Computed values

Q: What does transition-state theory on HSE06-D3(BJ)//r2SCAN+rVV10 give for the reaction O-SiHCl(OH)* + H2O → O-SiH(OH)2* + HCl (co-reactant's ligand exchange; following O-H* + SiHCl3 → O-SiHCl2* + HCl and then O-SiHCl2* + H2O → O-SiHCl(OH)* + HCl; the grafted Si is bonded to one O of the surface) on α-cristobalite SiO2(101) at a hydroxyl coverage of 4.9 nm⁻² (one OH per silanol Si) (1.63 nm² cell) (remark: r2SCAN+rVV10 missed its lab check on barriers; a higher saddle may lie on the way)?
A: The log10 of the rate of crossing the barrier in s⁻¹ (from the gas at 1 Torr, per free site, 100 °C) is -4.0, the log10 of the rate of crossing the barrier in s⁻¹ (from the gas at 1 Torr, per free site, 200 °C) is -3.0, the log10 of the rate of crossing the barrier in s⁻¹ (from the gas at 1 Torr, per free site, 300 °C) is -2.3, the log10 of the rate of crossing the barrier in s⁻¹ (from the gas at 1 Torr, per free site, 400 °C) is -1.8, the log10 of the rate constant of crossing the barrier in s⁻¹ (from the adsorbed state, 100 °C) is -2.5 and the log10 of the rate constant of crossing the barrier in s⁻¹ (from the adsorbed state, 200 °C) is 0.5.

Task: estimate the transition-state theory on HSE06-D3(BJ)//r2SCAN+rVV10 with a ωB97M-V cluster correction result for the reaction Si-H* + Ge2H6 → Si-GeH3* + GeH4 (ligand exchange on a hydrogen-ended surface; GeH3 = germyl) on Si(100)-(2×1), with one H on each dimer atom (1.18 nm² cell) (remark: not checked against measurements).
Answer: log10 of the rate of crossing the barrier in s⁻¹ (from the gas at 1 Torr, per free site, 100 °C) -28.2, log10 of the rate of crossing the barrier in s⁻¹ (from the gas at 1 Torr, per free site, 200 °C) -21.8, log10 of the rate of crossing the barrier in s⁻¹ (from the gas at 1 Torr, per free site, 300 °C) -17.7, log10 of the rate of crossing the barrier in s⁻¹ (from the gas at 1 Torr, per free site, 400 °C) -14.7, log10 of the rate constant of crossing the barrier in s⁻¹ (from the adsorbed state, 100 °C) -23.2 and log10 of the rate constant of crossing the barrier in s⁻¹ (from the adsorbed state, 200 °C) -15.5

Q: What does transition-state theory on r2SCAN+rVV10 give for the etch step (*Ge)2(*GeH)Ge(SH) + HCl(g) → (*Ge)2GeCl(SH) + *GeH2 (HCl breaking the Ge-Ge dimer bond) on (2×1)-reconstructed Ge(100) with SH/H-capped dimers (one of each per dimer), every SH on the same side of the row (at a site where one Ge atom starts bonded to S at 2.26, Ge at 2.45, Ge at 2.46, Ge at 2.50 Å, 1.28 nm² cell) (remark: this method missed its lab check on barriers; a lower path may exist)?
A: The log10 of the rate of crossing the barrier in s⁻¹ (from the gas at 1 Torr, per free site, 25 °C) is -14.1, the log10 of the rate of crossing the barrier in s⁻¹ (from the gas at 1 Torr, per free site, 250 °C) is -6.8, the log10 of the rate of crossing the barrier in s⁻¹ (from the gas at 1 Torr, per free site, 600 °C) is -2.8, the log10 of the rate constant of crossing the barrier in s⁻¹ (from the adsorbed state, 25 °C) is -9.1, the log10 of the rate constant of crossing the barrier in s⁻¹ (from the adsorbed state, 250 °C) is 0.3 and the log10 of the rate constant of crossing the barrier in s⁻¹ (from the adsorbed state, 600 °C) is 5.3.